[G0W0 from r2SCAN (with r2SCAN's spin-orbit coupling added)] trigonal CdSnI4 (P-3m1, #164): theoretical G0W0+SOC direct band gap = 2.92 eV, theoretical minimum direct gap minus fundamental gap from G0W0 with spin-orbit coupling = 0.19 eV
[G0W0 from r2SCAN (with r2SCAN's spin-orbit coupling added)] orthorhombic PdSiSe3 (Pnnm, #58): theoretical G0W0+SOC direct band gap = 1.49 eV, theoretical minimum direct gap minus fundamental gap from G0W0 with spin-orbit coupling = 0.05 eV
[G0W0 from r2SCAN (with r2SCAN's spin-orbit coupling added)] rhombohedral KLiTlMgSbSe4 (R3m, #160): theoretical G0W0+SOC direct band gap = 1.23 eV, theoretical minimum direct gap minus fundamental gap from G0W0 with spin-orbit coupling = 0.05 eV
[G0W0 from r2SCAN (with r2SCAN's spin-orbit coupling added)] Be2Ge2SbAs3 (C2): theoretical G0W0+SOC direct band gap = 1.37 eV, theoretical minimum direct gap minus fundamental gap from G0W0 with spin-orbit coupling = 0.36 eV
[G0W0 from r2SCAN (with r2SCAN's spin-orbit coupling added)] tetragonal In12Ga4BiP15 (P-4m2, #115): theoretical G0W0+SOC direct band gap = 1.06 eV, theoretical minimum direct gap minus fundamental gap from G0W0 with spin-orbit coupling = 0.00 eV
[G0W0 from r2SCAN (with r2SCAN's spin-orbit coupling added)] Be2GaAlSbAsTe2 (R3m): theoretical G0W0+SOC direct band gap = 1.58 eV, theoretical minimum direct gap minus fundamental gap from G0W0 with spin-orbit coupling = 0.21 eV
[G0W0 from r2SCAN (with r2SCAN's spin-orbit coupling added)] Ba2HgTe2 (P4/nmm): theoretical G0W0+SOC direct band gap = 2.10 eV, theoretical minimum direct gap minus fundamental gap from G0W0 with spin-orbit coupling = 0.35 eV
[G0W0 from r2SCAN (with r2SCAN's spin-orbit coupling added)] monoclinic Ca4GeI4 (C2/m, #12): theoretical G0W0+SOC direct band gap = 1.77 eV, theoretical minimum direct gap minus fundamental gap from G0W0 with spin-orbit coupling = 0.08 eV
[G0W0 from r2SCAN (with r2SCAN's spin-orbit coupling added)] trigonal Cd3Sn2TeI4Br4 (P3m1, #156): theoretical G0W0+SOC direct band gap = 1.34 eV, theoretical minimum direct gap minus fundamental gap from G0W0 with spin-orbit coupling = 0.34 eV
[G0W0 from r2SCAN (with r2SCAN's spin-orbit coupling added)] triclinic (C16H17ONSe)(C16H17O2N) (P1, #1): theoretical G0W0+SOC direct band gap = 4.68 eV, theoretical minimum direct gap minus fundamental gap from G0W0 with spin-orbit coupling = 0.00 eV
[G0W0 from r2SCAN (with r2SCAN's spin-orbit coupling added)] AsSe2 (C2): theoretical G0W0+SOC direct band gap = 1.95 eV, theoretical minimum direct gap minus fundamental gap from G0W0 with spin-orbit coupling = 0.10 eV
[G0W0 from r2SCAN (with r2SCAN's spin-orbit coupling added)] triclinic LiHgZnInSe2S2 (P1, #1): theoretical G0W0+SOC direct band gap = 2.29 eV, theoretical minimum direct gap minus fundamental gap from G0W0 with spin-orbit coupling = 0.00 eV
[G0W0 from r2SCAN] hexagonal NaBC (P-6m2, #187): theoretical G0W0+SOC direct band gap = 1.29 eV, theoretical minimum direct gap minus fundamental gap from G0W0 with spin-orbit coupling = 0.00 eV
[G0W0 from r2SCAN (with r2SCAN's spin-orbit coupling added)] Al5O6(AsO4) (P1): theoretical G0W0+SOC direct band gap = 7.05 eV, theoretical minimum direct gap minus fundamental gap from G0W0 with spin-orbit coupling = 0.14 eV
[G0W0 from r2SCAN (with r2SCAN's spin-orbit coupling added)] orthorhombic Ca5Sn2As6 (Pbam, #55): theoretical G0W0+SOC direct band gap = 1.01 eV, theoretical minimum direct gap minus fundamental gap from G0W0 with spin-orbit coupling = 0.03 eV
[G0W0 from r2SCAN (with r2SCAN's spin-orbit coupling added)] trigonal Ca2Y2Se5 (P-3m1, #164): theoretical G0W0+SOC direct band gap = 3.79 eV, theoretical minimum direct gap minus fundamental gap from G0W0 with spin-orbit coupling = 0.50 eV
[G0W0 from r2SCAN (with r2SCAN's spin-orbit coupling added)] rhombohedral ordered In0.25Ga0.75BO3 (R32, #155): theoretical G0W0+SOC direct band gap = 5.63 eV, theoretical minimum direct gap minus fundamental gap from G0W0 with spin-orbit coupling = 0.26 eV
[G0W0 from r2SCAN (with r2SCAN's spin-orbit coupling added)] monoclinic Ta2Mo2O11 (C2/m, #12): theoretical G0W0+SOC direct band gap = 3.89 eV, theoretical minimum direct gap minus fundamental gap from G0W0 with spin-orbit coupling = 0.85 eV
[G0W0 from r2SCAN (with r2SCAN's spin-orbit coupling added)] LiGeO2F (Pm): theoretical G0W0+SOC direct band gap = 5.24 eV, theoretical minimum direct gap minus fundamental gap from G0W0 with spin-orbit coupling = 0.00 eV
[G0W0 from r2SCAN (with r2SCAN's spin-orbit coupling added)] hexagonal KNb2Cl9 (P63/mmc, #194): theoretical G0W0+SOC direct band gap = 2.20 eV, theoretical minimum direct gap minus fundamental gap from G0W0 with spin-orbit coupling = 0.14 eV
[G0W0 from r2SCAN (with r2SCAN's spin-orbit coupling added)] Pb3GeO5 (Pmc21): theoretical G0W0+SOC direct band gap = 3.27 eV, theoretical minimum direct gap minus fundamental gap from G0W0 with spin-orbit coupling = 0.04 eV
[G0W0 from r2SCAN (with r2SCAN's spin-orbit coupling added)] hexagonal Ba3Co(CN)3 (P63/m, #176): theoretical G0W0+SOC direct band gap = 2.00 eV, theoretical minimum direct gap minus fundamental gap from G0W0 with spin-orbit coupling = 0.57 eV
[G0W0 from r2SCAN (with r2SCAN's spin-orbit coupling added)] wurtzite beryllium telluride: theoretical G0W0+SOC direct band gap = 3.75 eV, theoretical minimum direct gap minus fundamental gap from G0W0 with spin-orbit coupling = 0.61 eV
[G0W0 from r2SCAN (with r2SCAN's spin-orbit coupling added)] Bi8Mo7Se14S12 (P1): theoretical G0W0+SOC direct band gap = 0.22 eV, theoretical minimum direct gap minus fundamental gap from G0W0 with spin-orbit coupling = 0.00 eV